Crystal & Space group & Theory & Result \\
\hline
FeCr₃ & P2/m & r²SCAN & mean Bader charge (Cr) 0.16 e; mean Bader charge (Fe) -0.49 e \\
C₁₄H₁₂CuN₆NiO₂ & C2/c & r2SCAN+rVV10 & electron density of states mass 11 m_e; effective density of conduction states at 300 K 9.4e+20 per cm³; distance to the next conduction band of its spin 0.00 eV; distance to the conduction bottom of the other spin 0.64 eV; hole mass 4.2 m_e; hole density of states mass 6.3 m_e \\
WTa₃B₄ & Amm2 & r²SCAN & nearest neighbours (B–B) 1.87 Å; nearest neighbours (W–B) 2.36 Å; nearest neighbours (Ta–B) 2.37 Å \\
CsPtUSe3 & Cmcm & HSE06 & theoretical band gap 0.0 eV \\